Task: estimate the r2SCAN + T-matrix and Boltzmann transport result for a vacant Ga lattice site in ZnInGaO4 in R3m (ordered host, 1×10²⁰ defects per cm³ in charge state -3, at 300 K, within the RTA, excluding free-carrier scattering) (remark: this method missed its lab check on dopants that give free carriers; the defect's scattering is probably a little low; the real, disordered material conducts heat much less well; a lower structure may have been missed; this charge state may not be the stable one).
Answer: phonon mean free path at 50% cumulative thermal conductivity 210 nm